Calculated properties

At the mTASK level, InGa6N4Sb3 (space group Cm) shows a near-Fermi-level density of states (DOS, window half-width ≈ 0.4 eV) of 0.185 states/eV per atom. At the r²SCAN level, Ta3W5N8 (space group C2/m) shows a near-Fermi-level density of states (DOS, window half-width ≈ 0.4 eV) of 0.382 states/eV per atom and a frequency of the highest optical mode at Γ in the computed cell of 610.7 cm^-1.